Crystal & Case & Method & Z*(Mo), mean [e] & Z*(Hf), mean [e] & Z*(O), mean [e] \\
\hline
monoclinic (P21/c) HfO2 with Mo on 6.25% of the cation sites and compensating vacancies on 3.12% of the cation sites & stress-free, one quasi-random Hf29Mo2O64 cell & r²SCAN+rVV10 & 6.15 & 5.20 & -2.55 \\